We ran r²SCAN on the Mössbauer signal from 197Au nuclei in Ti₆AuAl₅ in P2/m and found that its electric quadrupole splitting at the gold nucleus is -2.95 mm/s, its Vzz at the Au nucleus is -27.8 ×10²¹ V/m² and its asymmetry parameter of the electric field gradient at Au is 0.02. When the Mössbauer signal from 197Au nuclei in La₈Co₃Au₂ in C2/m is calculated with r²SCAN, the electric quadrupole splitting at the gold nucleus is 0.78 mm/s, the Vzz at the Au nucleus is 7.16 ×10²¹ V/m² and the asymmetry parameter of the electric field gradient at Au is 0.41. We ran r²SCAN on the Mössbauer signal from 197Au nuclei in Au₂InSb in R3̄m and found that its electric quadrupole splitting at the gold nucleus is 0.38 mm/s, its Vzz at the Au nucleus is 3.62 ×10²¹ V/m² and its asymmetry parameter of the electric field gradient at Au is 0.00. We ran r²SCAN on the 197Au Mössbauer spectrum of Cr2Pd9Au in P4/mmm and found that its electric quadrupole splitting at the gold nucleus is 0.24 mm/s, its Vzz at the Au nucleus is 2.30 ×10²¹ V/m² and its asymmetry parameter of the electric field gradient at Au is 0.00. We ran r²SCAN+rVV10 on the Mössbauer signal from 197Au nuclei in Au₂SbF₈ in C2/m and found that its electric quadrupole splitting at the gold nucleus is -2.07 mm/s, its Vzz at the Au nucleus is -17.7 ×10²¹ V/m² and its asymmetry parameter of the electric field gradient at Au is 0.79. When the 193Ir Mössbauer spectrum of Nb2IrSe6 in C2/m is calculated with r²SCAN+rVV10, the electric quadrupole splitting at the iridium nucleus is 1.35 mm/s, the Vzz at the Ir nucleus is 8.32 ×10²¹ V/m² and the asymmetry parameter of the electric field gradient at Ir is 0.57. When the Mössbauer signal from 193Ir nuclei in Ta₂NiIr in I4/mmm is calculated with r²SCAN, the electric quadrupole splitting at the iridium nucleus is -2.25 mm/s, the Vzz at the Ir nucleus is -14.6 ×10²¹ V/m² and the asymmetry parameter of the electric field gradient at Ir is 0.00. When the 197Au Mössbauer spectrum of CuAuZn5 in Imma is calculated with r²SCAN, the electric quadrupole splitting at the gold nucleus is -1.23 mm/s, the Vzz at the Au nucleus is -11.6 ×10²¹ V/m² and the asymmetry parameter of the electric field gradient at Au is 0.12.